Crystal & Space group & Case & Method & Remark & Result \\
\hline
Ca4Ga2Al & R-3m & - & PBEsol & - & volume 27.0 Å³ per atom \\
CoPtZn$_2$ intermetallic & Fm$\bar{3}$m & Cu on the Zn site, 1-in-16 replacement & vdW-DF2 & doubtful: it includes the strain energy of another functional's geometry & substitution energy 0.52 eV \\
rutile O$_2$Pb & - & Rh on the Pb site, 1-in-8 replacement & AM05 & doubtful: the moment doesn't fit the electron count, so bands are partly filled on this k-mesh & net spin moment of the cell 1.222 μB; largest spin moment on one atom 0.654 μB \\
BaPtGa intermetallic & P2$_1$3 & neutral Ga vacancy, 24-atom supercell, referenced to the pure elements & HSE06 & doubtful: it includes the strain energy of another functional's geometry & formation energy 1.93 eV \\
AsCdPSr$_2$ & Cmc2$_1$ & - & r²SCAN & - & mean electron effective mass 0.16 electron masses \\
VNi$_2$Al intermetallic & P4/mmm & Pd on the Ni site, 1-in-16 replacement & r2SCAN+rVV10 & - & substitution energy -0.03 eV \\
SrZn2 & P63/mmc & (10-10) surface, 15.0 Å film & HSE06 & - & work function 2.48 eV \\
thallium indium chloride (TlInCl$_6$) & C2 & - & LDA & doubtful: it includes the strain energy of another functional's geometry & energy of mixing from InCl3 and TlCl3 in the C2/m structure 1.613 meV/atom \\